monoclinic HfO$_{2}$(001) bearing 7.6 bridging OH per nm² (hydroxylated), reaction O-AlEt2* + H2O → O-AlEt(OH)* + C2H6 (co-reactant's ligand exchange; following O-H* + AlEt3 → O-AlEt2* + C2H6; the grafted Al is bonded to two O of the surface), 1.06 nm² supercell; HSE06-D3(BJ)//r2SCAN+rVV10; lowest unoccupied orbital energy of the slab on the vacuum scale after the step, once any gaseous product has left -1.88 eV
Te segregated at the Σ3 (111)[1$\bar{1}$0] symmetric tilt grain boundary in fcc Cu, 1 solute atom per 0.66 nm²; RPBE (remark: the same calculation in r2SCAN missed its lab check); E$_{seg}$ at the most favorable segregation site, relative to a substitutional site in bulk Cu (negative if bound) 0.01 eV